Computed values

compound	case	method	remark	result
clean (110) surface of In₀.₅Ga₀.₅As	recoil ejection of Ga from the surface, T = 0 K, cell area A = 1.46 nm², E_recoil = 6.373 eV, outward and ⊥ surface, Ga bound to 3 substrate As atoms, height −0.84 Å relative to the topmost atom, single trajectory	r2SCAN molecular dynamics	-	magnetic moment within the Ga's atomic spheres (at 13.94 fs) 0.00 μB; magnetic moment within the Ga's atomic spheres (at 25.76 fs) 0.00 μB; magnetic moment within the Ga's atomic spheres (at 41.8 fs) 0.17 μB; magnetic moment within the Ga's atomic spheres (at 59.58 fs) 0.00 μB; magnetic moment within the Ga's atomic spheres (at 75.15 fs) 0.00 μB; magnetic moment within the Ga's atomic spheres (at 95.26 fs) 0.00 μB
reconstructed OH-terminated amorphous InGaZnO₄	recoil ejection of Ga from the surface, T = 0 K, cell area A = 1.16 nm², E_recoil = 16.41 eV, outward and ⊥ surface, Ga bound to 4 substrate O atoms, height −1.74 Å relative to the topmost atom, single trajectory	r2SCAN molecular dynamics	a learned potential made the glass	magnetic moment within the Ga's atomic spheres (at 8.04 fs) 0.00 μB; magnetic moment within the Ga's atomic spheres (at 16.53 fs) 0.00 μB; magnetic moment within the Ga's atomic spheres (at 24.02 fs) 0.00 μB; magnetic moment within the Ga's atomic spheres (at 34.52 fs) 0.32 μB; magnetic moment within the Ga's atomic spheres (at 45.02 fs) 0.04 μB; magnetic moment within the Ga's atomic spheres (at 57.02 fs) 0.01 μB